{"compound": "W diffusion along the Σ17 (530)[001] symmetric tilt grain boundary in bcc Mo", "method": "PBEsol", "remark": "the same calculation in r2SCAN missed its lab check", "W_Mo–V_Mo pair migration barrier along [001] [eV]": 1.65, "W_Mo–V_Mo pair migration barrier along [3-50] [eV]": 1.65, "W interstitial/interstitialcy migration energy, [001] direction [eV]": 1.12}